DFT results

A vacancy–yttrium defect pair (VAl–YAl) in aluminum nitride (charge -2, spin 1/2, about Cs symmetry, nucleus: N with 4 Al at 1.87 to 2.23 Å, 2.82 Å from the atom with the most spin) was studied in HSE06, where its isotropic part of the nitrogen-14 hyperfine tensor equals 9.71 MHz, its nitrogen-14 anisotropic hyperfine parameter (A∥ − a)/2 equals 3.18 MHz, its e²Qq/h (¹⁴N) equals 0.43 MHz, its EFG asymmetry parameter η equals 0.22, its site spin magnetisation (Voronoi-cell integration) equals 0.059 electrons and its local s-channel spin population (PAW-sphere projection) equals 0.004 electrons. Fe on Ga's site next to P on N's site in wurtzite GaN (P63mc) (charge 0, spin 5/2, about C3v symmetry, nucleus: N with 3 Ga at 1.94 Å and 1 Fe at 1.95 Å, 1.95 Å from the atom with the most spin, mean of 3 alike) was studied in DD-PBE0 on HSE06 geometries, where its isotropic part of the nitrogen-14 hyperfine tensor equals 4.16 MHz, its nitrogen-14 anisotropic hyperfine parameter (A∥ − a)/2 equals 0.90 MHz, its e²Qq/h (¹⁴N) equals -1.16 MHz and its site spin magnetisation (Voronoi-cell integration) equals 0.173 electrons. Within HSE06, a zinc–nitrogen defect pair (ZnAl–NO) in alpha-aluminum oxide (charge +1, spin 1/2, about C1 symmetry, nucleus: N with 1 O at 1.42 Å, 2 Al at 1.94 to 2.03 Å and 1 Zn at 2.22 Å, part of the defect and with the most spin) (remark: this charge is never the stable one) is found to have an isotropic part of the nitrogen-14 hyperfine tensor of 29.7 MHz, a nitrogen-14 anisotropic hyperfine parameter (A∥ − a)/2 of 38.7 MHz, an e²Qq/h (¹⁴N) of -7.49 MHz, an EFG asymmetry parameter η of 0.56, a site spin magnetisation (Voronoi-cell integration) of 0.717 electrons and a local s-channel spin population (PAW-sphere projection) of 0.020 electrons. A silicon–boron defect pair (SiN–BSi) in beta-silicon nitride (P6_3/m, no. 176) (charge +1, spin 1/2, on the N site with 3 Si at a mean 1.73 Å, about C1 symmetry, nucleus: N with 1 B at 1.51 Å and 2 Si at 1.74 to 1.75 Å, 2.78 Å from the atom with the most spin) was studied in HSE06, where its isotropic part of the nitrogen-14 hyperfine tensor equals 27.1 MHz, its nitrogen-14 anisotropic hyperfine parameter (A∥ − a)/2 equals 6.34 MHz, its e²Qq/h (¹⁴N) equals -1.89 MHz, its EFG asymmetry parameter η equals 0.34, its site spin magnetisation (Voronoi-cell integration) equals 0.123 electrons and its local s-channel spin population (PAW-sphere projection) equals 0.010 electrons. A silicon–silicon defect pair (SiB–SiB) in h-boron nitride (P6_3/mmc, no. 194) (at the measured lattice, charge +1, spin 1/2, about C1 symmetry, nucleus: N with 2 B at 1.43 to 1.44 Å and 1 Si at 1.70 Å, 1.7 Å from the atom with the most spin) was studied in HSE06, where its isotropic part of the nitrogen-14 hyperfine tensor equals 18.9 MHz, its nitrogen-14 anisotropic hyperfine parameter (A∥ − a)/2 equals 3.14 MHz, its e²Qq/h (¹⁴N) equals -1.25 MHz, its EFG asymmetry parameter η equals 0.25, its site spin magnetisation (Voronoi-cell integration) equals 0.058 electrons and its local s-channel spin population (PAW-sphere projection) equals 0.007 electrons. Within DD-PBE0 on HSE06 geometries, a titanium–nitrogen defect pair (TiMg–NO) in magnesia (charge -1, spin 1, about C2 symmetry, nucleus: N with 5 Mg at 2.05 to 2.07 Å and 1 Ti at 2.08 Å, part of the defect, 2.08 Å from the atom with the most spin) is found to have an isotropic part of the nitrogen-14 hyperfine tensor of -1.70 MHz, a nitrogen-14 anisotropic hyperfine parameter (A∥ − a)/2 of 0.86 MHz, an e²Qq/h (¹⁴N) of 0.55 MHz and a site spin magnetisation (Voronoi-cell integration) of 0.030 electrons. Al on Si's site next to O on N's site in Si2N2O (Cmc21) (charge -1, spin 1/2, about C1 symmetry, nucleus: N with 3 Si at 1.72 to 1.75 Å, 1.75 Å from the atom with the most spin) was studied in HSE06 (remark: this charge is never the stable one), where its isotropic part of the nitrogen-14 hyperfine tensor equals 27.2 MHz, its nitrogen-14 anisotropic hyperfine parameter (A∥ − a)/2 equals 2.86 MHz, its e²Qq/h (¹⁴N) equals -2.21 MHz, its EFG asymmetry parameter η equals 0.20, its site spin magnetisation (Voronoi-cell integration) equals 0.062 electrons and its local s-channel spin population (PAW-sphere projection) equals 0.009 electrons. Within r²SCAN on HSE06 geometries, a nitrogen–arsenic defect pair (NC–AsC) in diamond (carbon) (charge +1, spin 1/2, about Cs symmetry, nucleus: N with 2 C at 1.44 Å and 1 As at 1.71 Å, part of the defect, 2.05 Å from the atom with the most spin) (remark: in a test radical the isotropic part was over 25% off the all-electron value) is found to have an isotropic part of the nitrogen-14 hyperfine tensor of 99.7 MHz and a nitrogen-14 anisotropic hyperfine parameter (A∥ − a)/2 of 8.96 MHz. Within PBEsol on HSE06 geometries, a strontium–nitrogen defect pair (SrHf–NO) in ferroelectric orthorhombic hafnia (charge 0, spin 1/2, on the O site with 3 Hf at a mean 2.10 Å, about C1 symmetry, nucleus: N with 1 O at 1.38 Å, 2 Hf at 2.16 to 2.17 Å and 1 Sr at 2.71 Å, part of the defect and with the most spin) (remark: the electron may be partly the host's own) is found to have an isotropic part of the nitrogen-14 hyperfine tensor of 17.6 MHz, a nitrogen-14 anisotropic hyperfine parameter (A∥ − a)/2 of 34.7 MHz, an e²Qq/h (¹⁴N) of -6.16 MHz and a site spin magnetisation (Voronoi-cell integration) of 0.668 electrons. Within PBEsol on HSE06 geometries, a nitrogen–nitrogen defect pair (NO–NO) in tetragonal germania (charge -1, spin 1/2, about C1 symmetry, nucleus: N with 3 Ge at 1.82 to 1.83 Å, part of the defect, 2.7 Å from the atom with the most spin) is found to have an isotropic part of the nitrogen-14 hyperfine tensor of 9.29 MHz, a nitrogen-14 anisotropic hyperfine parameter (A∥ − a)/2 of 10.1 MHz, an e²Qq/h (¹⁴N) of -2.62 MHz and a site spin magnetisation (Voronoi-cell integration) of 0.204 electrons.